Computed values

Q: What does DFT-r2SCAN give for Cs2KHfOF5 (I4mm, tetragonal)?
A: The shear modulus (Hill average) is 18.90 GPa, the Young's modulus (Hill average) is 48.58 GPa, the elastic constant C11 is 60.12 GPa, the elastic constant C12 is 34.58 GPa and the elastic constant C13 is 19.80 GPa.

Task: estimate the SevenNet-0 (machine-learned potential) result for 3R-ScCuO2.
Answer: shear modulus (Hill average) 42.85 GPa, Young's modulus (Hill average) 115.9 GPa, elastic constant C11 181.1 GPa, elastic constant C12 72.57 GPa, elastic constant C13 96.88 GPa and elastic constant C33 342.5 GPa

Task: estimate the SevenNet-l3i5 (machine-learned potential) result for ZrTe3Se (Ama2, orthorhombic).
Answer: shear modulus (Hill average) 12.07 GPa, Young's modulus (Hill average) 29.77 GPa, Poisson's ratio (Hill average) 0.234, longitudinal speed of sound in a polycrystal 2.427 km/s, transverse speed of sound in a polycrystal 1.431 km/s and elastic Debye temperature 150.0 K

Task: estimate the MACE-MPA-0 (machine-learned potential) result for BaCuSi (P6_3/mmc, hexagonal).
Answer: shear modulus (Hill average) 22.57 GPa, Young's modulus (Hill average) 57.39 GPa, elastic constant C11 76.90 GPa, elastic constant C12 34.89 GPa, elastic constant C13 20.83 GPa and elastic constant C33 71.55 GPa